Simulation summary

When BaTiO3 (phase not stated) is measured, the electron affinity is 3.82 eV (conduction band minimum relative to vacuum). r²SCAN+D3(BJ)-ATM predicts that the (001) surface of BaTiO3 (C2/m) (6.0 Å film) has an electron affinity of 1.73 eV.

r²SCAN+D3(BJ) predicts that the (010) surface of SrZrSe3 (Pnma) (3.9 Å film) has an electron affinity of 4.43 eV.

WC predicts that the (010) MgCd₂S₃ surface (Cmc2₁) (thickness t = 10.6 Å) has an electron affinity of 3.90 eV.

r²SCAN predicts that a sheet of SbSeCl (P3m1) (3 layers) (remark: doubtful) has an electron affinity of 4.37 eV.